Simulation summary

SiTe (space group Pnma)
functional: r2SCAN+rVV10
total magnetic moment per atom: 0.00 μ_B/atom